DFT results

formula  system  functional  remark  log10 of the reactive sticking coefficient at 300 °C, neglecting site blocking by the layer
bond cleavage in CH3CH(CH3)OH* yielding CH3CH(CH3)O* and H* on the (0001) facet of Ru after preadsorption of 1.9 C5H4Et per nm²  slab cell with a surface area of 1.59 nm²  harmonic transition-state theory on r2SCAN+rVV10//rev-vdW-DF2  the same calculation in rev-vdW-DF2 missed its lab check on clean surfaces' barriers; any barrier to entering the layer is left out; may be too fast, as any rise to the separated fragments isn't counted  0.0